Computed values

Formula	Symmetry	Case	Functional	Remark	Result
Ca₅SrS₆	C2/m, #12	V_{S} center, 8j, frac. coords. 0.24 0.33 0.75	DD-RSH-CAM	further charges may be stable	(2+/+) level relative to the valence band maximum 2.23 eV; (2+/+) level's depth below the conduction band minimum 2.00 eV; (+/0) level relative to the valence band maximum 3.32 eV; (+/0) level's depth below the conduction band minimum 0.91 eV
Al₂Mg₃Si₃O₁₂	Ia-3d, #230	V_{Al} center, in the growth regime where the defect forms most readily	r2SCAN with HSE06 band edges	-	formation energy E_f of the defect with charge +3 for a Fermi level at the top of the valence band 4.73 eV; formation energy E_f of the defect with charge +2 for a Fermi level at the top of the valence band 5.25 eV; formation energy E_f of the defect with charge +1 for a Fermi level at the top of the valence band 6.24 eV; formation energy E_f of the defect with charge -1 for a Fermi level at the top of the valence band 9.16 eV; formation energy E_f of the defect with charge -2 for a Fermi level at the top of the valence band 10.45 eV; formation energy E_f of the defect with charge -3 for a Fermi level at the top of the valence band 13.07 eV